DFT results

Bi₂FeO₆Ru in Pmm2, #25 was studied in MS2 (remark: doubtful: it includes the strain energy of another functional's geometry), where its formation energy per atom equals -1.14 eV atom⁻¹.
CaHf₂O₆Pb in P4/mmm, #123 was studied in r2SCAN, where its formation energy per atom equals -3.10 eV atom⁻¹.
CaCoFeP₂ in I4̄m2, #119 was studied in PET-OMat-S (machine-learned potential), where its formation energy per atom equals -0.87 eV atom⁻¹.
Within PBEsol, Ag₃As₂Ca₃P in P3, #143 is found to have a formation energy per atom of -0.80 eV atom⁻¹.
Within PBE+D3(BJ), S₇Se₃Sn₅ in P3m1, #156 (P3m1 order with 10% unlike pairs) is found to have a formation energy per atom of -0.49 eV atom⁻¹.
GaPtSrZn in R3m, #160 was studied in r2SCAN (remark: doubtful: it includes the strain energy of another functional's geometry), where its formation energy per atom equals -0.70 eV atom⁻¹.
Within r2SCAN, Al₃Cu in C2/m, #12 is found to have a formation energy per atom of -0.05 eV atom⁻¹.
Within LDA, AgZr₂ in I4/mmm, #139 is found to have a formation energy per atom of -0.14 eV atom⁻¹.
B₃N₄Sc in P6̄m2, #187 was studied in r²SCAN+rVV10 (remark: doubtful: it includes the strain energy of another functional's geometry), where its formation energy per atom equals 0.11 eV atom⁻¹.
Within PET-OMAD-S (machine-learned potential), C₂NbSi in P3m1, #156 (P3m1 order with 38% unlike pairs) is found to have a formation energy per atom of 0.08 eV atom⁻¹.
Au₂BiEu₅ in I4/mcm, #140 was studied in PBE+U, where its formation energy per atom equals -0.72 eV atom⁻¹.
Within r2SCAN, Ti4NbN5 in R-3m is found to have a formation energy per atom of -1.79 eV atom⁻¹.
Within PBEsol, AlAsGa₃Sb₃ in P3m1, #156 (remark: doubtful: it includes the strain energy of another functional's geometry) is found to have a formation energy per atom of -0.14 eV atom⁻¹.
CaMgZn4As4 in P2/m was studied in rev-vdW-DF2 (remark: doubtful: it includes the strain energy of another functional's geometry), where its formation energy per atom equals -0.48 eV atom⁻¹.
HfO₆Pb₂Ti in P4mm, #99 (started as P4mm) was studied in LDA, where its formation energy per atom equals -2.72 eV atom⁻¹.
Within LDA, AsNaTe₂ in P4/mbm, #127 (remark: doubtful: it includes the strain energy of another functional's geometry) is found to have a formation energy per atom of -0.11 eV atom⁻¹.
ZrMoS4 in Cm was studied in PET-MAD-S 1.6 (machine-learned potential) (remark: doubtful: it includes the strain energy of another functional's geometry), where its formation energy per atom equals -1.23 eV atom⁻¹.
Cr₆Sn₆Ti in Cmmm, #65 was studied in PBE, where its formation energy per atom equals 0.17 eV atom⁻¹.
Within PBEsol, O₆PbRu₂Sn in P4/mmm, #123 is found to have a formation energy per atom of -0.94 eV atom⁻¹.
Within PBEsol, CdSeTe₃Zn₃ in P4/mmm, #123 is found to have a formation energy per atom of -0.19 eV atom⁻¹.
In experiments on CuInTe2 (I-42d), the formation enthalpy is -107.1 kJ/mol. CuInTe2 in C2/m was studied in PET-MAD-S 1.6 (machine-learned potential), where its formation energy per atom equals -0.18 eV atom⁻¹.
Within rev-vdW-DF2, S₄TaTi in P3̄m1, #164 is found to have a formation energy per atom of -1.33 eV atom⁻¹.
Within r2SCAN, HfZr₃ in Pm3̄m, #221 (remark: doubtful: it includes the strain energy of another functional's geometry) is found to have a formation energy per atom of 0.06 eV atom⁻¹.
Cu₂GaO₄Sc in C2/m, #12 was studied in r2SCAN (remark: doubtful: it includes the strain energy of another functional's geometry), where its formation energy per atom equals -2.04 eV atom⁻¹.